wurtzite GaN (P63mc), Mn on Ga's site next to interstitial F, charge +2, spin 1/2, about Cs symmetry, nucleus: Ga with 4 N at 1.93 to 2.00 Å, 3.21 Å from the atom with the most spin, mean of 2 alike by r²SCAN on HSE06 geometries (remark: may be spin-contaminated) -> quadrupole coupling eQVzz/h of ⁶⁹Ga 19.2 MHz, net spin on the atom (in its Voronoi cell) 0.004 electrons